First-principles data

Calculations on the band of the Ge-H stretch of GeH bonded to Ge and two Si (one mode per cell) at the reacting site after the step Ge2H6(g) → Ge2H5* + H* (at the two atoms of one dimer (bare Ge and bare Ge)) on otherwise hydrogen-saturated 2×1 silicon (001) surface (2.4 nm² surface cell) with DFT-PBEsol (remark: not checked against measurements; the product may have lower forms; rough, from few k-points) yield a total in-plane IR intensity per cell (both components added) of 30 km/mol.

Calculations on the band of the Si-O stretch of O bonded to In and Si (one mode per cell) at the reacting site before the step In-O-H* + HfCl4 → In-O-HfCl3* + HCl (earlier: InMe3 binds at O-H and loses Me as CH4, then H2O replaces the grafted group's Me with OH, releasing CH4 (twice)) on SiO$_{2}$(101) (α-cristobalite, 4.9 single silanols/nm²) (1.6 nm² surface cell) with rev-vdW-DF2 (remark: not checked against measurements) yield a surface-normal component of the infrared intensity per cell of 190 km/mol.

With DFT-PBEsol, we obtain for the band of the N-H stretch of weakly hydrogen-bonded NH bonded to Ru and Si (one mode per cell) at the reacting site after the step N-H* + RuCp2 → N-Ru(C5H5)* + CpH on β-Si3N4(0001) with 6.0 NH2 and 6.0 NH per nm² (1.5 nm² cell) (remark: not checked against measurements; the product may have lower forms) a surface-normal component of the infrared intensity per cell of 0.0 km/mol.